Computed values

With transition-state theory on r²SCAN+rVV10, we obtain for tricarbonyl(trimethylenemethane)ruthenium adsorbed on a full inhibitor layer of benzaldehyde (bound by benzaldehyde → benzaldehyde*; 2.2 per nm²) on clean TiN(100) (1.78 nm² cell, gas at 10 Pa) (remark: not checked against measurements; with estimated vibrations) a log₁₀ of the equilibrium fractional surface coverage of the undissociated molecule at 250 °C, reactions excluded of -10.4.